First-principles data

* α-As₂Se₃, Au_As defect, Wyckoff position 4e, coordinated by 3 Se at 2.43 Å on average: r²SCAN+rVV10 gold Bader net charge at a total defect charge of +2 0.04 e, gold Bader net charge at a total defect charge of +1 0.12 e, gold Bader net charge at a total defect charge of 0 0.08 e, gold Bader net charge at a total defect charge of -1 0.04 e, gold Bader net charge at a total defect charge of -2 -0.02 e
* In3AlAs4 (space group P-43m), Au on Al's site, an ordered alloy: r²SCAN+rVV10 (remark: this charge state isn't settled) gold Bader net charge at a total defect charge of 0 -0.22 e